DFT-r2SCAN predicts that IrFe4Hf5 (#123) has a d(log moment)/d(log volume) of 2.77 and a bulk modulus under hydrostatic loading of 168 GPa. DFT-r2SCAN predicts that PtNi3Ca2 (#166) has a d(log moment)/d(log volume) of 5.91 and a bulk modulus under hydrostatic loading of 111 GPa. r2SCAN+rVV10 predicts that MnCr2Se6 (C2/m) has a d(log moment)/d(log volume) of 0.43 and a bulk modulus under hydrostatic loading of 42.0 GPa. DFT-r2SCAN predicts that Pt3CoSc4 (#139) has a d(log moment)/d(log volume) of 1.01 and a bulk modulus under hydrostatic loading of 133 GPa.